DFT results

| compound | symmetry | theory | surface energy [J/m2] |
|---|---|---|---|
| (105) NbP surface | #109 | r²SCAN | 2.3 |
| (120) Ga2SbAs surface | #33 | r2SCAN+rVV10 | 0.7 |